[PBE] Ba2Cd2BiAsF2 in P4mm, 1 + 1 superlattice: volume = 25.8 Å^3/atom
[RPBE] TaNbC in P3m1: near-Fermi-level density of states (DOS, window half-width ≈ 0.4 eV) = 0.377 states/eV per atom
[PBE] PbTiN2 in Ima2 (remark: doubtful: it includes the strain energy of another functional's geometry): ΔEf = -0.75 eV atom⁻¹
[PBEsol] BrNTh in P4/nmm (remark: doubtful: it relaxed to a cell whose proportions differ from the given one's by over 8%): static dielectric constant κ = 21.0
[GLLB-SC] ordered ZnSe0.5S0.5 in P3m1, 2 + 2 superlattice: mh* (harmonic average over directions) = 0.391 m_e
[r2SCAN] NbRu2Al in P4/mmm (remark: doubtful: it includes the strain energy of another functional's geometry): ΔEf = -0.63 eV atom⁻¹
[Stillinger-Weber (force field)] CdSSeTe2Zn3 in P3m1, 2 + 2 superlattice: volume = 25.9 Å^3/atom
[PBEsol] F2LuNPSb in Pmm2, 1 + 1 superlattice (remark: doubtful: it includes the strain energy of another functional's geometry): ΔEf = -1.64 eV atom⁻¹
[revPBE] N2WZr in P-6m2 (remark: doubtful: it includes the strain energy of another functional's geometry): ΔEf = -0.73 eV atom⁻¹
[HSE06] MoSeTe, two-dimensional (2D) nanosheet, two layers, parallel, Te over a hollow (remark: doubtful): VBM depth below vacuum = 5.89 eV
[PBEsol] Pd2SiGe in P21/c, 2 + 2 superlattice: ΔEf = -0.57 eV atom⁻¹
[PBE] InGaAsP in P-4m2, 4 + 4 superlattice: D_calc = 4.820 g cm⁻³, avg. NN distance rNN = 2.512 Å, cell length a = 4.128 Å, lattice parameter c = 23.49 Å, average distance from Ga to its 4 nearest neighbors = 2.471 Å, average distance from In to its 4 nearest neighbors = 2.599 Å
[r2SCAN] Sn2SiGe in P2/m, 1 + 1 superlattice: near-Fermi-level density of states (DOS, window half-width ≈ 0.4 eV) = 0.161 states/eV per atom
[r2SCAN] GeHfO8SiZr in I-4, 1 + 1 superlattice: D_calc = 6.853 g cm⁻³, avg. NN distance rNN = 1.783 Å, cell length a = 4.796 Å, lattice parameter c = 10.50 Å, average distance from Hf to its 8 nearest neighbors = 2.185 Å, average distance from Zr to its 8 nearest neighbors = 2.212 Å
[PBE] rock-salt CHf: volume = 12.5 Å^3/atom
[PBEsol] CoNiSi2 in Pmm2: volume = 11.1 Å^3/atom
[SevenNet-0 (machine-learned potential)] Li2NbO6Ta in R3, 1 + 1 superlattice: volume = 11.0 Å^3/atom
[r2SCAN] GePdPtSi in Pm, 1 + 1 superlattice (remark: doubtful: it includes the strain energy of another functional's geometry): ΔEf = -0.53 eV atom⁻¹
[PBEsol+D3] InTe, two-dimensional (2D) nanosheet: VBM depth below vacuum = 5.48 eV
[PBEsol] KLiNbO6Ta in R3, 1 + 1 superlattice (remark: doubtful): mh* (harmonic average over directions) = 1.889 m_e
[PBEsol] RbNaH2O2 in Pm: average electron effective mass = 0.49 m_e
[r2SCAN] Cu3Ir4Ni in P2: computed band gap = 0.00 eV
[r2SCAN] HfO4V in I-4m2 (remark: doubtful: it includes the strain energy of another functional's geometry): ΔEf = -3.17 eV atom⁻¹
[r2SCAN] Ba2O6TiZr in Pmm2: volume = 14.0 Å^3/atom